Task: estimate the optB88-vdW//rev-vdW-DF2 result for NO_ads → N_ads + O_ads on the (110) surface of molybdenum (remark: the same calculation in rev-vdW-DF2 missed its lab check; no saddle was found on the path).
Answer: forward barrier on the proposed reaction coordinate, measured from the adsorbed reactant 0.00 eV

Task: estimate the rev-vdW-DF2 result for O3(ads) → O2(ads) + O(ads) on Ru(0001) at an O precoverage of 9.8 nm⁻² (surface cell area 1.02 nm²) (remark: this method missed its lab check on clean surfaces' barriers; an adsorbed state may be short-lived; it may split as it lands; no saddle was found on the path).
Answer: forward barrier on the proposed reaction coordinate, measured from the adsorbed reactant 0.00 eV

Q: What does RPBE//rev-vdW-DF2 give for acac ligand detachment from Rh(acac)3* to give Rh(acac)2* + acac* on Rh(111) with H preadsorbed at 7.6 × 10¹⁴ atoms/cm² (1.57 nm² cell, acac: acetylacetonate) (remark: no saddle, and the path may rise further; the reactant is unbound in this method, so this means little)?
A: The forward barrier on the proposed reaction coordinate, measured from the adsorbed reactant is 1.18 eV.

Q: What does r2SCAN+rVV10//rev-vdW-DF2 give for RuCl2(CO)3* → RuCl(CO)3* + Cl* on the Al-terminated RuAl(100) surface (remark: the same calculation in rev-vdW-DF2 missed its lab check; it probably has a faster way to split; no saddle, as the path falls straight to the products)?
A: The forward barrier on the proposed reaction coordinate, measured from the adsorbed reactant is 0.25 eV and the E_max of the proposed path vs. gas-phase reactant is -4.32 eV.

Q: What does RPBE//rev-vdW-DF2 give for the reaction SiI* → I* + Si* on Mo/Si-terminated tetragonal MoSi2(110) (remark: no saddle, as the path falls straight to the products)?
A: The forward barrier on the proposed reaction coordinate, measured from the adsorbed reactant is 0.08 eV.

Task: estimate the rev-vdW-DF2 result for the reaction AlH(acac)* → Al(acac)* + H* on Ir(111) (acac: acetylacetonate) (remark: this method missed its lab check; a stray imaginary mode, so a lower structure may lie near; no saddle was found on the path).
Answer: forward barrier on the proposed reaction coordinate, measured from the adsorbed reactant 0.17 eV